Q: What does ωB97M-V//ωB97X-D3(BJ) give for the gas-phase ligand-exchange reaction CuI + SiH2Cl2 → CuCl + SiH2ClI (remark: not checked against measurements; the saddle lies below the separated products)?
A: The activation enthalpy at 298 K (from separated reactants, singlet path) is 23.8 kJ/mol.

Q: What does a mean-field microkinetic model on rev-vdW-DF2 (worse than guessing on published processes) give for thermal ALD of Mo on Mo(321) from Mo((CH3)3CN)2(N(CH3)2)2, then H2O (doses: 10 Pa for 2 s then 100 Pa for 10 s, with 5 s purges) (remark: this model missed its lab check; every site acts as a step edge in the model; the model has no sink for the precursor's carbon, so any that stays limits growth; saturation is unsure, as dense layers rebuild the surface; rests on which adsorbates are assumed to crowd each other; the precursor may go on decomposing, so the real window may end far lower; the film may be impure)?
A: The lowest temperature of the ALD window (scanned from 50 to 400 °C) is 350 °C.

Q: What does HSE06 give for interstitial H next to interstitial N in 4H-SiC [P63mc] (4H polytype, charge +1, spin 1/2, about Cs symmetry, nucleus: Si with 1 N at 1.77 Å and 3 C at 1.82 to 1.88 Å, 1.77 Å from the atom with the most spin) (remark: the isotropic part lacks core polarization)?
A: The isotropic ²⁹Si hyperfine coupling a is 13.9 MHz and the axial ²⁹Si hyperfine coupling b (A∥ = a + 2b) is -0.26 MHz.

Q: What does HSE06 on r2SCAN geometries give for a Zn atom (bonded to 4 O at 1.89 to 2.32 Å) in amorphous InGaZnO4 of low density (4.75 g/cm³) (defect-free, quenched sample 3) (remark: such values missed their lab check; a learned potential made the glass)?
A: The quadrupole coupling C_Q of ⁶⁷Zn is 38.1 MHz.

Q: What does r2SCAN give for Sc-doped wurtzite AlN with Sc on 33.3% of cation sites, filling adjacent (0001) planes one after another (unstrained Al32Sc16N48 supercell) (remark: the same calculation in r2SCAN+rVV10 missed its lab check)?
A: The electromechanical coupling kt² is 8.3 %.

Task: estimate the HSE06 on r2SCAN geometries result for a Ga atom (bonded to 4 O at 1.82 to 1.89 Å) in In-Ga-Zn oxide (amorphous, 1:1:4 metal atomic ratio) (pristine, quenched model 2) (remark: such values missed their lab check; a learned potential made the glass).
Answer: quadrupole coupling C_Q of ⁷¹Ga 12.1 MHz

Task: estimate the HSE06 ΔSCF result for a Si atom (bonded to 1 H at 1.50 Å and 4 O at 1.69 to 1.74 Å; bonded to the added H; 5.1 Å into the amorphous SiO2 from the interface at the C face (000-1) of 4H-SiC) at interstitial H (charge -1; 4.7 Å into the amorphous SiO2 from the interface at the C face (000-1) of 4H-SiC) in a stack of SiO2 on the {0001} faces of 4H-SiC (remark: atoms' shifts narrowly missed their lab check; one small model of the interface; the frozen core made Si's shifts 12% too large in test molecules; includes this model's interface dipole).
Answer: core-level Si 2p binding-energy shift (relative to the mean line inside the 4H-SiC without the defect) 0.36 eV

Q: What does r2SCAN+rVV10 give for a gain peak (mostly the C-O stretch of CO bonded to Mo; the higher in wavenumber of 2 such) in the infrared difference spectrum (after less before, reacting groups only, field normal to the surface, 20 cm-1 line width) of the step Mo(CO)6 → Mo(CO)5* + CO on β-Si3N4(0001) surface terminated with 6.0 NH2 and 6.0 NH per nm² (1.5 nm² surface cell) (remark: such values missed their lab check in r2SCAN+rVV10; the product may have lower forms)?
A: The harmonic wavenumber is 2125 cm-1.

Task: estimate the ωB97M-V//ωB97X-D3(BJ) result for the gas-phase dissociative ionization e⁻ + Ti(NMe2)2(OH) → Ti(NMe2)2 + OH⁺ + 2 e⁻ (remark: not checked against measurements).
Answer: thermochemical threshold energy at 0 K 18.26 eV

Task: estimate the LAK + Boltzmann transport with a constant mean free path result for hexagonal intermetallic ZrRhGa [P-62m] (r2SCAN-relaxed structure) (remark: the same calculation in r2SCAN missed its lab check; so anisotropic that a polycrystal's value can lie far from the mean).
Answer: ordinary weak-field Hall coefficient at 295 K (negative if electron-like) (field along a) -1.81 ×10⁻¹⁰ m³/C, ordinary weak-field Hall coefficient at 295 K (negative if electron-like) (field along c) 7.63 ×10⁻¹⁰ m³/C and ordinary weak-field Hall coefficient at 295 K (negative if electron-like) (averaged over directions) 1.33 ×10⁻¹⁰ m³/C

Q: What does r2SCAN give for an O vacancy in amorphous In-Ga-Zn oxide (In:Ga:Zn = 1:4:1) (mean over sites, Fermi level at the conduction band minimum, against ½O2) (remark: a learned potential made the glass; not checked against measurements)?
A: The formation energy (charge +2) is 3.83 eV.

Task: estimate the rev-vdW-DF2 result for orthorhombic cobalt phosphide Co2P [Pnma] (remark: not checked against measurements; a lower electronic state may exist).
Answer: formation energy (from solid Co and black phosphorus) -0.52 eV/atom

Q: What does r2SCAN+rVV10 give for SiMe3(NMe2) adsorbed on bare NiSi(010), in the setting Pnma, whose b is the shortest axis (coverage 0.89 per nm², intact) (remark: the thin slab distorts; the surface is metastable, as it has a lower form)?
A: The deformation energy of the surface is 0.08 eV, the deformation energy of the adsorbate is 0.39 eV, the interaction energy of the deformed adsorbate and surface is -2.01 eV and the nonlocal dispersion term of the adsorption energy is -0.65 eV.

Task: estimate the LAK on r2SCAN geometries result for an O atom (bonded to 2 In and 1 Ga; 3.20 Å from the defect) at an O vacancy (charge +2; the missing O was bonded to 2 In and 1 Ga; nearest metals In at 2.3 Å, Ga at 2.4 Å, In at 2.4 Å, In at 2.7 Å and Ga at 3.5 Å) in In-Ga-Zn oxide (amorphous, 2:1:1 metal atomic ratio) (remark: such values missed their lab check; a learned potential made the glass; includes a lasting rearrangement of the glass).
Answer: quadrupole coupling C_Q of ¹⁷O 5.50 MHz

Task: estimate the ωB97M-V/SMD//B3LYP-D4 result for the first transition state in the aqueous oxidation of the Si-C bond of SiF3-CH3 (a cluster model of a low-k organosilicate) by peracetic acid (3 further explicit waters, etchant at 1 mol/L, multistep oxidation; at this point: 2 Si-O bonds form and H transfer).
Answer: Si-C Wiberg bond order (bond to the leaving group) 0.80, intrinsic atomic orbital charge on the central Si 1.92 e and intrinsic atomic orbital charge on the leaving C -0.95 e

Task: estimate the optB88-vdW//rev-vdW-DF2 result for the reaction NH3* + Cl* → NH2* + HCl* on Si-terminated TaSi2(10-12) (remark: the same calculation in rev-vdW-DF2 missed its lab check).
Answer: activation barrier from the separately adsorbed reactants 1.25 eV